crystal; space group; case; method; remark; result
Bi1 Ca1 Mg2 P1(11-20) surface; No. 156; film thickness 4.5 Å; HSE06; -; calculated band gap 1.80 eV
Cu2 Hf1(110) surface; No. 139; film thickness 9.2 Å; r²SCAN; -; surface formation energy 1.61 J m-2
Sc3Rh2Pt; P4/mmm; -; PBEsol; doubtful; DOS near EF (about ±0.2 eV) 0.472 states/eV per atom
As2 O1 S2; No. 12; -; PBEsol+D3(BJ); -; calculated band gap 1.29 eV
Al1 Au4(010) surface; No. 65; film thickness 4.9 Å; r2SCAN+SOC; -; DOS near EF (about ±0.2 eV) 0.299 states/eV per atom
As1 La1 O1 Rh1; No. 129; Pb(As) defect, substitution level 1/8; r2SCAN+SOC; -; substitution energy E_sub 1.15 eV
ordered Mg0.25Cd0.75Te; No. 121; Ga(Cd) defect (site 1 of 2), substitution level 1/12; PBEsol; doubtful; "total magnetic moment per cell 0.500 μB; highest spin moment of any atom 0.114 μB"
Bi1 In2 Pd8; No. 123; In(i) (q = 0) defect, supercell size: 33 atoms, reference: pure elements; HSE06; doubtful: it includes the strain energy of another functional's geometry; defect formation enthalpy ΔHf 0.07 eV